Calculated properties

## 180° domain wall on the (213̄0) plane in wurtzite SiC, array of kinks spaced 2.5 cells apart on an IDB*, wall moves as the kinks move, +4% equibiaxial strain in the (0001) plane
HSE06 on r²SCAN+rVV10 geometries results
remark: not checked against measurements; small changes of the gap are unreliable
calculated electronic band gap (of a single domain, on the supercell's k-mesh): 3.30 eV
calculated electronic band gap (with the walls, on the supercell's k-mesh): 3.20 eV
VBM energy measured from the VBM of a single domain: 0.09 eV
change in conduction band minimum from the single-domain value: -0.01 eV

## anatase TiO₂ co-doped with 1 B on Ti and 1 F on O sites per 8 formula units, most favorable arrangement found, P1 symmetry, no external stress
HSE06 on r²SCAN+rVV10 geometries results
remark: not checked against measurements
calculated electronic band gap: 3.78 eV

## wurtzite Al0.67Sc0.33N with La on 16.7% of the cation sites, (0001) film at -2% biaxial strain, one quasi-random Al24Sc16La8N48 cell, uniform polarization reversal through the layered hexagonal structure
HSE06 on r²SCAN+rVV10 geometries results
calculated electronic band gap (at the transition state): 2.50 eV

## non-polar Pbcn phase of Hf₀.₅Zr₀.₅O₂ with 3.12% of the cations replaced by In and 3.12% by Ta, cell and ions relaxed to zero stress, single Hf₁₅Zr₁₅InTaO₆₄ SQS cell
HSE06 on r²SCAN+rVV10 geometries results
remark: not checked against measurements
calculated electronic band gap (counting any defect levels): 5.89 eV

## polar orthorhombic (Pca21) HfO2 with Al on 12.5% of the cation sites and compensating vacancies on 3.12% of the O sites, (001) film at 0% biaxial strain, one quasi-random Hf28Al4O62 cell
HSE06 on r²SCAN+rVV10 geometries results
remark: not checked against measurements; a more distorted form of the stress-free polar phase is lower
calculated electronic band gap (counting any defect levels): 5.50 eV

## P21/c monoclinic phase of Hf₀.₅Zr₀.₅O₂ with Ti dopants occupying 6.25% of cation sites, polar-phase (001) in-plane lattice, ε_∥ = +2%, this phase in its lowest-energy epitaxial orientation, single quasirandom Hf₁₅Zr₁₅Ti₂O₆₄ supercell
HSE06 on r²SCAN+rVV10 geometries results
remark: not checked against measurements
calculated electronic band gap (counting any defect levels): 4.65 eV

## barium-doped HfO₂ in the polar Pca2_1 phase, Ba on 3.12% of cation sites with compensating V_O on 1.56% of O sites, film orientation (111), biaxial strain +1%, one Hf₃₁BaO₆₃ SQS, switching path: uniform, polar ↔ spacer layer swap
HSE06 on r²SCAN+rVV10 geometries results
calculated electronic band gap (at the transition state): 5.70 eV

## monoclinic (P21/c) HfO2 with Zr on 75% of the cation sites, stress-free, one quasi-random Zr24Hf8O64 cell
DFT-HSE06 results
calculated electronic band gap (counting any defect levels): 5.36 eV

## LaYO₃ (4H), stress-free, space group Cc
HSE06 on r²SCAN+rVV10 geometries results
remark: not checked against measurements; the 4H hexagonal cell is probably only metastable; the 4H hexagonal cell is partly reconstructed; the 4H hexagonal cell's phonons weren't tested
calculated electronic band gap: 4.86 eV

## defect pyrochlore phase of BiScO₃, P1 crystal, free of mechanical stress
HSE06 on r²SCAN+rVV10 geometries results
remark: not checked against measurements; the defect-pyrochlore cell is partly reconstructed; the defect-pyrochlore cell's phonons weren't tested
calculated electronic band gap: 3.90 eV

## Al/Y co-doped Hf₀.₅Zr₀.₅O₂ (6.25/6.25 cat.%, antipolar o-phase, Pbca) with 3.12% of its O sites vacant for charge balance, cell and ions relaxed to zero stress, single Hf₁₄Zr₁₄Al₂Y₂O₆₂ SQS cell
HSE06 on r²SCAN+rVV10 geometries results
remark: not checked against measurements
calculated electronic band gap (counting any defect levels): 5.42 eV

## gadolinium-doped ZrO₂ in the polar Pca2_1 phase, Gd on 6.25% of cation sites with compensating V_O on 1.56% of O sites, (111) layer under equibiaxial strain of -1%, one Zr₃₀Gd₂O₆₃ special quasi-random cell, domain-wall-free polarization reversal through the tetragonal phase
HSE06 on r²SCAN+rVV10 geometries results
remark: 4f levels left out
calculated electronic band gap (at the transition state): 5.28 eV

## SrHfO₃ (perovskite, 8 f.u.) with 1 Y-for-Hf and 1 Nb-for-Hf substitutions, lowest-energy arrangement identified, zero stress, space group P1̄
HSE06 on r²SCAN+rVV10 geometries results
remark: not checked against measurements
calculated electronic band gap: 4.46 eV

## GaN (wurtzite), Ge content 12.5% of cation sites, compensating cation vacancies 4.17% of cation sites, unstressed, one Ga₄₀Ge₆N₄₈ SQS, uniform polarity inversion across the flat-layer hexagonal state
HSE06 on r²SCAN+rVV10 geometries results
calculated electronic band gap (at the transition state): 2.51 eV

## monoclinic (P21/c) ZrO2 with Gd on 6.25% of the cation sites, Ti on 3.12% of the cation sites and compensating vacancies on 1.56% of the O sites, stress-free, one quasi-random Zr29Gd2TiO63 cell
DFT-HSE06 results
remark: not checked against measurements; 4f levels left out
calculated electronic band gap (counting any defect levels): 4.47 eV

## monoclinic (P21/c) ZrO2 with Fe on 18.8% of the cation sites and compensating vacancies on 4.69% of the O sites, stress-free, one quasi-random Zr26Fe6O61 cell
HSE06 on r²SCAN+rVV10 geometries results
remark: not checked against measurements; an electronic state is unsure
calculated electronic band gap (counting any defect levels): 3.34 eV

## monoclinic (P21/c) ZrO2 with Lu on 6.25% of the cation sites and Nb on 6.25% of the cation sites, stress-free, one quasi-random Zr28Lu2Nb2O64 cell
DFT-r2SCAN results
remark: not checked against measurements
calculated electronic band gap (counting any defect levels): 3.49 eV

## polar orthorhombic Hf₀.₅Zr₀.₅O₂ whose cation sites are 12.5% Y and 6.25% Ce, with 3.12% of the O sites vacant to compensate, stress-free, single Hf₁₃Zr₁₃Y₄Ce₂O₆₂ special quasirandom structure, collective polarization reversal through the Pbcm intermediate with oxygen crossing the cation planes
HSE06 on r²SCAN+rVV10 geometries results
remark: the polar phase is strongly distorted; a more distorted form of the stress-free polar phase is lower
calculated electronic band gap (at the transition state): 3.71 eV

## polar orthorhombic (Pca21) Hf0.5Zr0.5O2 with Sc on 6.25% of the cation sites and compensating vacancies on 1.56% of the O sites, clamped to the polar phase's (001) plane at -1% biaxial strain, in its own lowest orientation, one quasi-random Hf15Zr15Sc2O63 cell
HSE06 on r²SCAN+rVV10 geometries results
remark: not checked against measurements
calculated electronic band gap (counting any defect levels): 5.03 eV

## P21/c monoclinic phase of ZrO₂ with Si dopants occupying 3.12% of cation sites, cell and ions relaxed to zero stress, single Zr₃₁SiO₆₄ SQS cell
DFT-PBEsol results
remark: not checked against measurements
calculated electronic band gap (counting any defect levels): 3.60 eV

## monoclinic (P21/c) Hf0.5Zr0.5O2 with Bi on 12.5% of the cation sites and compensating vacancies on 3.12% of the O sites, stress-free, one quasi-random Hf14Zr14Bi4O62 cell
DFT-HSE06 results
remark: not checked against measurements
calculated electronic band gap (counting any defect levels): 3.71 eV

## AlN (wurtzite), Zr content 6.25% of cation sites, compensating cation vacancies 2.08% of cation sites, (0001) thin film under +3% biaxial strain, one quasirandom Al₄₄Zr₃N₄₈ supercell
r²SCAN+rVV10 results
remark: the same calculation in HSE06 missed its lab check
calculated electronic band gap (counting any defect levels): 2.94 eV

## α-PbO₂-structured TiO₂ with 4 Sc_Ti and 4 Sb_Ti substitutions in 8 formula units, lowest-energy arrangement identified, zero stress, space group P2/c
HSE06 on r²SCAN+rVV10 geometries results
remark: not checked against measurements; the α-PbO2-type cell's phonons weren't tested
calculated electronic band gap: 4.78 eV

## P42/nmc ZrO₂ containing 3.12 cation% La, 3.12 cation% Y and compensating vacancies on 1.56% of O sites, cell and ions relaxed to zero stress, single Zr₃₀LaYO₆₃ SQS cell
DFT-HSE06 results
remark: not checked against measurements
calculated electronic band gap (counting any defect levels): 5.67 eV

## (001)-oriented TiO₂/HfO₂ superlattice in the rutile structure, alternating 2 and 2 cation layers, stress-free, space group I4̄
DFT-PBEsol results
remark: not checked against measurements; functionals give different space groups
calculated electronic band gap: 2.43 eV

## Hf₀.₅Zr₀.₅O₂:(La,F) in the polar Pca2₁ phase, 3.12% cation-site La and 1.56% anion-site F, cell and ions relaxed to zero stress, single Zr₁₆Hf₁₅LaO₆₃F SQS cell
DFT-r2SCAN results
remark: not checked against measurements
calculated electronic band gap (counting any defect levels): 4.55 eV

## wurtzite GaN doped with 25% Sb on the cation sites, cell and ions relaxed to zero stress, single Ga₃₆Sb₁₂N₄₈ SQS cell
DFT-HSE06 results
remark: this method missed its lab check
calculated electronic band gap (counting any defect levels): 1.24 eV

## a stack of MoSe2, WSe2 and MoSe2 (bottom to top) in AbA BcB CbC stacking, sites lettered from the bottom, anions in capitals, strained to a common lattice
HSE06 on r²SCAN+rVV10 geometries results
remark: not checked against measurements
calculated electronic band gap: 1.53 eV

## perovskite modification of CaHfO₃, epitaxial (111) film, 0% in-plane biaxial strain, P21/c symmetry
DD-PBE0 on r²SCAN+rVV10 geometries results
remark: not checked against measurements
calculated electronic band gap: 6.60 eV

## barium-doped ZrO₂ in the polar Pca2_1 phase, Ba on 3.12% of cation sites with compensating V_O on 1.56% of O sites, (111) layer under equibiaxial strain of +1%, one Zr₃₁BaO₆₃ special quasi-random cell, domain-wall-free switching through Pbcm with oxygen displaced across the cation layers
HSE06 on r²SCAN+rVV10 geometries results
calculated electronic band gap (at the transition state): 4.95 eV

## anatase TiO₂:Zr (1 Zr_Ti per 8 f.u.), epitaxial (001) film, 0% in-plane biaxial strain, P4̄2m symmetry
DFT (LDA) results
remark: not checked against measurements
calculated electronic band gap: 2.12 eV

## Zn₀.₆₇Mg₀.₃₃O (wurtzite), Ge content 2.08% of cation sites, compensating cation vacancies 2.08% of cation sites, unstressed, one Zn₃₀Mg₁₆GeO₄₈ SQS, uniform polarity inversion across the flat-layer hexagonal state
HSE06 on r²SCAN+rVV10 geometries results
calculated electronic band gap (at the transition state): 3.09 eV